Crystal, Space group, Case, Functional, Remark, Result
Sn₄CaSr₃O₁₂(010) surface, No. 6, "outermost layer 2 O, subsurface 2 Sn, from the bulk band edges", r²SCAN, -, electron affinity 3.61 eV
α-Y₂Si₂O₇(011̄) surface, No. 2, "outermost layer O, subsurface YO, from the bulk band edges", r²SCAN, -, electron affinity 1.29 eV
V₂ZnO₆, No. 60, "vacancy on the oxygen sublattice (v_O), Wyckoff 8d, x = 0.08, y = 0.12, z = 0.6", r2SCAN with HSE06 band edges, further charges may be stable, emission width at 300 K (hole capture at charge +1) 0.58 eV
CaTa₂O₂₁P₆, No. 12, "nitrogen atom occupying an oxygen lattice site (N_O), crystallographic position 8j, x/a = 0.09, y/b = 0.38, z/c = 0.97", r2SCAN with HSE06 band edges, -, transition level above valence band (+1/0) 0.95 eV; transition level below conduction band (+1/0) 3.87 eV; transition level above valence band (0/-1) 1.81 eV; transition level below conduction band (0/-1) 3.00 eV
Ru₃Zr₂Sb₂(011̄5) surface, No. 160, "outermost layer Sb, subsurface Ru, from the bulk band edges", HSE06, -, electron affinity 2.88 eV
Sn₂CaSrO₆, No. 31, "neutral vacancy on the calcium sublattice (V_Ca), calcium-rich environment", r²SCAN, -, unrelaxed formation energy 11.23 eV; change of net moment 2 μB
Pu₂TeCl₂, No. 166, -, r2SCAN+rVV10, -, states at Fermi level with spin-orbit coupling 1.38 per eV per atom
W₂Zn₂SrBa₃O₁₂, No. 160, "lanthanum atom occupying a barium lattice site (La_Ba), on the 3a site, fractional coordinates 0, 0, 0.5", HSE06, further charges may be stable, transition level above valence band (+1/0) 4.00 eV; transition level below conduction band (+1/0) 0.48 eV
α-Al₂O₃, No. 167, defect pair of hydrogen at an interstitial site and a native oxygen interstitial (Hᵢ–Oᵢ), HSE06, -, transition level above valence band (+2/+1) 0.69 eV; transition level below conduction band (+2/+1) 7.41 eV; transition level above valence band (+1/-1) 3.53 eV; transition level below conduction band (+1/-1) 4.57 eV
RbReO4, I41/a, "(001) surface, ending in 2 O over RbRe, from the bulk band edges", HSE06, -, ionization energy 8.67 eV
Co2GaAl, Fm-3m, "(100) surface, ending in GaAl over 2 Co and, on the other side, ending in 2 Co over GaAl", r²SCAN, -, mean surface energy 2.57 J/m²; mean tensile surface stress averaged over directions 2.8 N/m
ZnBaPF(101) surface, No. 129, "outermost layer Ba, subsurface ZnF, from the bulk band edges", r²SCAN, -, electron affinity 1.72 eV
Mg₃N₂, No. 206, "migration of the nitrogen vacancy, ion charge: -3, path: the easiest", HSE06 on a learned potential's paths, -, migration barrier 2.29 eV
CaBa₂C₆O₆N₆, No. 148, fluorine atom occupying an oxygen lattice site (F_O), r2SCAN with HSE06 band edges, further charges may be stable, transition level above valence band (+1/-1) 3.63 eV; transition level below conduction band (+1/-1) 2.40 eV
Ga₂InAs₃, No. 9, "native gallium interstitial (Gaᵢ), in the growth limit that most favours this defect", r2SCAN+rVV10 with HSE06 band edges, further charges may be stable, formation energy with Fermi level at valence band top (charge +3) 2.16 eV; formation energy with Fermi level at valence band top (charge +2) 1.96 eV; formation energy with Fermi level at valence band top (charge +1) 1.96 eV; formation energy with Fermi level at valence band top (charge 0) 2.96 eV
sulvanite copper niobium sulfide, -, thulium at the copper position, r2SCAN with HSE06 band edges, -, emission width at 300 K (electron capture at charge +2) 0.23 eV
alpha-PbO2-type GeO2, Pbcn, "(001) surface, ending in O over Ge", r²SCAN, -, filled surface states above valence top 0.22 eV; tensile surface stress averaged over directions -3.5 N/m
wurtzite AlN, No. 186, defect pair of an oxygen atom occupying a nitrogen lattice site and hydrogen at an interstitial site (O_N–Hᵢ), r²SCAN, -, binding energy (positive if they attract) (O_N(+1) + H_i(+1) → O_N–H_i(+2)) -0.61 eV; binding energy (positive if they attract) (O_N(+1) + H_i(-1) → O_N–H_i(0)) 1.00 eV
cuprite (Cu₂O), -, defect pair of a magnesium atom occupying a copper lattice site and a vacancy on the oxygen sublattice (Mg_Cu–V_O), r²SCAN, Mg_Cu–v_O(+1) has rearranged away from the named sites, binding energy (positive if they attract) (Mg_Cu(+1) + v_O(0) → Mg_Cu–v_O(+1)) 0.28 eV
zinc-blende ZnSe, No. 216, "argon interstitial migration, neutral", HSE06, -, migration barrier (in all three dimensions) 0.54 eV
rock-salt KH, -, "barium atom occupying a potassium lattice site (Ba_K), Δμ from equilibrium with the host's decomposition products", r2SCAN with HSE06 band edges, further charges may be stable, formation energy with Fermi level in mid gap -0.21 eV
monoclinic HfO₂, -, defect pair of a carbon atom occupying an oxygen lattice site and a zirconium atom occupying a hafnium lattice site (C_O–Zr_Hf), PBE0, C_O–Zr_Hf(+6) has rearranged away from the named sites; C_O–Zr_Hf(+6) may not be converged, transition level above valence band (+6/+4) 2.43 eV
Al₃Hf₂, No. 43, "Al–Hf exchange defect, charge: 0", r²SCAN, -, energy to exchange two nearby atoms 2.65 eV
InBi₃O₆, No. 148, self-localized hole, r²SCAN, -, trapping energy 0.47 eV; level above valence band 1.16 eV; distortion energy 0.69 eV; hopping barrier 0.11 eV